{"formula": "tetragonal HfAlC2", "sg": "P4/mmm, #123", "xc": "vdW-DF-cx", "formation energy from the elements [eV/atom]": -0.15}
{"formula": "rhombohedral TlScF6", "sg": "R-3, #148", "xc": "MACE-MPA-0 (machine-learned potential)", "remark": "doubtful", "lowest Γ-point phonon frequency excluding acoustic modes (imaginary reported as negative) [cm⁻¹]": 12.37}
{"formula": "orthorhombic LaGaOSe2", "sg": "Pbcm, #57", "xc": "r2SCAN+D3(BJ)-ATM", "static dielectric constant κ": 20.2}
{"formula": "cubic Ti6AlGaC2", "sg": "Fm-3m, #225", "xc": "r2SCAN+rVV10", "remark": "doubtful: it includes the strain energy of another functional's geometry", "formation energy from the elements [eV/atom]": -0.70}
{"formula": "rhombohedral Ti3Ru4Ir", "sg": "R-3m, #166", "xc": "rev-vdW-DF2", "remark": "doubtful: it includes the strain energy of another functional's geometry", "formation energy from the elements [eV/atom]": -0.47}
{"formula": "Au2SiTe3", "sg": "Cmc21", "xc": "vdW-DF-cx", "mean atomic volume [Å3/atom]": 28.5}
{"formula": "tetragonal CuPN2", "sg": "I-42d, #122", "case": "ε_[001] = +0.8%, uniaxial", "xc": "PBEsol", "remark": "without LO-TO splitting", "highest Γ-point phonon frequency [cm⁻¹]": 974}
{"formula": "trigonal Li2BaCaP2", "sg": "P-3m1, #164", "xc": "r2SCAN", "electron effective mass [m0]": 0.49}
{"formula": "In4SeS3", "sg": "Cm", "case": "-0.5% biaxial strain in the (100) plane", "xc": "r2SCAN+D3(BJ)", "unit-cell edge length a [Å]": 16.70, "unit-cell parameter b [Å]": 3.896, "c [Å]": 6.743, "ρ_calc [g/cm3]": 4.846, "average nearest-neighbour interatomic distance [Å]": 2.535, "shortest S–X distance (X in the first shell) [Å]": 2.516}
{"formula": "tetragonal SnSi2", "sg": "I4_1/amd, #141", "case": "+1.6% isotropic strain within the (110) plane", "xc": "HSE06", "computed direct gap Eg,dir [eV]": 0.571}
{"formula": "trigonal GaAl2BP4", "sg": "P3m1, #156", "xc": "optB88-vdW", "mean atomic volume [Å3/atom]": 18.7}
{"formula": "orthorhombic Ni2AgAl", "sg": "Fmmm, #69", "xc": "r2SCAN", "unit-cell edge length a [Å]": 5.504, "unit-cell parameter b [Å]": 5.509, "c [Å]": 6.725, "ρ_calc [g/cm3]": 8.216, "average nearest-neighbour interatomic distance [Å]": 2.572, "mean nearest-neighbour (NN) distance of silver for a coordination number of 12 [Å]": 2.633}
{"formula": "orthorhombic Ba2SrO3", "sg": "Immm, #71", "case": "ε_[010] = -1.5%, uniaxial", "xc": "PBEsol", "remark": "without LO-TO splitting", "highest Γ-point phonon frequency [cm⁻¹]": 315}
{"formula": "WRu5Al4", "sg": "P4/mmm", "xc": "TPSS", "density of states N(E) averaged over approximately EF ± 0.2 eV [states/eV per atom]": 0.712}
{"formula": "MgO", "sg": "Fm-3m", "case": "-1% uniaxial strain along [001]", "xc": "LDA", "strain energy [meV atom⁻¹]": 0.830, "uniaxial normal stress (compression negative) [GPa]": -2.981}
{"formula": "Ta5Pt", "sg": "Cmmm", "xc": "PET-MAD-S 1.6 (machine-learned potential)", "formation energy from the elements [eV/atom]": -0.22}